Calculated properties

formula; space group; system; theory; remark; highest phonon wavenumber at q = 0 (without LO–TO splitting) [cm^-1]
Ba2Sr3Pd; Immm; -2.4% biaxial strain in the (001) plane, other dimensions held; DFT-PBEsol; without LO-TO splitting; 158